First-principles data

[DFT (PBEsol)] Bi2PdLa, (101)-cut slab, about 8 Å thick (on the ordered crystal's own axes): work function = 4.15 eV
[vdW-DF-cx] Bi4Sb2SeTe8 [P3m1], V_Bi⁰ (site 2 of 4), 45-atom cell (remark: doubtful: the moment doesn't fit the electron count, so bands are partly filled on this k-mesh): net spin moment of the cell = 1.189 μB, largest spin moment on one atom = 0.197 μB
[DFT (LDA)] Cd2HgO3 [Imm2], (010) surface, 16.2 Å film: ionization energy = 5.94 eV
[MACE-MPA-0 (machine-learned potential)] Pd3MgSr2Ge4 [P-4m2], Mg_Pd⁰ (5-fold site), 30-atom cell, from the pure elements: defect formation energy = 1.03 eV
[r2SCAN+SOC] AlPtIr2Mo12 [Pmm2]: density of states within about 0.4 eV of the Fermi level = 0.844 states/eV per atom
[DFT (r2SCAN)] NiPdGe [P4/nmm], Bi_Ni, 1 in 8: density of states within about 0.4 eV of the Fermi level = 0.450 states/eV per atom
[DFT (LDA)] LaYIn6 [P4/mmm], Zn substituting for In (next to 8 In, 2 La and 2 Y), 1 in 24: density of states within about 0.4 eV of the Fermi level = 0.456 states/eV per atom
[optPBE-vdW] SnLiS2 [R-3m] (remark: doubtful: it includes the strain energy of another functional's geometry): energy of formation = -0.86 eV/atom
[hybrid DFT (HSE06)] In7Pd3 [Im-3m]: density of states within about 0.4 eV of the Fermi level = 0.189 states/eV per atom
[hybrid DFT (HSE06)] BiMg8 (100) surface [I4/mmm], 9.7 Å film: density of states within about 0.2 eV of the Fermi level = 0.381 states/eV per atom
[DFT (r2SCAN)] Ga5N2P2Sb [Cm], neutral Ga-on-N antisite (1-fold site), 30-atom cell, from the pure elements (remark: doubtful: a label or description may not fit the structure that was computed): defect formation energy = 0.29 eV
[HISS] BeZn4S5 [R3m], (11-20) surface, 3.7 Å film (remark: doubtful: it includes the strain energy of another functional's geometry): surface energy = 0.38 J/m2
[SevenNet-l3i5 (machine-learned potential)] In2Cd4CuNaS8 [Amm2]: transverse speed of sound in a polycrystal = 1.860 km/s, elastic Debye temperature = 212.8 K
[DFT (r2SCAN)] Ni6BSi2 [P31m], Ga substituting for Si, 1 in 6: density of states within about 0.4 eV of the Fermi level = 0.493 states/eV per atom
[optB86b-vdW] Al3Cu2 [P-3m1], Ir_Al (11-fold site), 1 in 18: density of states within about 0.4 eV of the Fermi level = 0.236 states/eV per atom
[hybrid DFT (HSE06)] In5As3S3 [Pm], Sb substituting for S (2-fold site), 1 in 9: calculated widest gap near the Fermi level = 0.681 eV, calculated gap between filled and empty levels = 0.000 eV
[MACE-MPA-0+D3(BJ) (machine-learned potential)] Ni2TiZrGe2 [P-4m2]: bulk modulus = 155 GPa
[TM] ordered Zr1.75Ti0.25Si [Amm2] (remark: doubtful: it includes the strain energy of another functional's geometry): energy of mixing from Zr2Si and Ti2Si in the I4/mcm structure = 19.63 meV/atom
[HISS] MnMgF4 (001) surface [C2/c], 3.6 Å film: largest spin moment on one atom = 4.473 μB
[TASK] GaIn2NaI4 [P2/m], V_I⁰ (next to 1 Ga, 3 In and 2 Na), 32-atom cell: calculated gap between filled and empty levels = 1.394 eV
[SG4] Ag2BiSbSe4 [Imma], (110) surface, 11.4 Å film (remark: doubtful: it includes the strain energy of another functional's geometry): surface energy = 0.31 J/m2
[DFT (PBEsol)] Ru3PtNi3Ge4 [P3m1], neutral O interstitial, 33-atom cell, from the pure elements (remark: doubtful: a reported test of magnetic order or of stability may not show what is said of it): defect formation energy = -1.86 eV
[hybrid DFT (HSE06)] Al7As6Sb [R3m], H_i⁰, 42-atom cell, from the pure elements (remark: doubtful: it includes the strain energy of another functional's geometry): defect formation energy = 1.78 eV
[DFT (r2SCAN)] Ba3Ta2O7 [I4/mmm], Y substituting for Ta, 1 in 4: density of states within about 0.4 eV of the Fermi level = 0.250 states/eV per atom